DFT results

| formula | symmetry | case | method | remark | result |
|---|---|---|---|---|---|
| titanite-type AlCaSiO$_{4}$F | - | substitutional Ni impurity at the Al site, 1 in 6 | r²SCAN+rVV10 | - | net spin magnetization integrated over the cell 3 μB; highest spin moment of any atom 2.084 μB |
| L12 TiIr3 | Pm-3m | V substituting for Ir, 1 in 24 | r²SCAN+SOC | - | mean density of states in a window of roughly ±0.4 eV centred on E$_{F}$ 0.696 states/eV per atom |
| RuTl$_{2}$Cl$_{2}$Br$_{4}$ | No. 12 | - | PET-OMat-S (machine-learned potential) | - | atomic volume 30.7 Å3/atom |
| Cd7HgS2Se6 | P3m1 | neutral Cd vacancy (site 2 of 3), 32-atom cell, from the pure elements | GAM | doubtful: it includes the strain energy of another functional's geometry | E$_{f}$ 2.87 eV |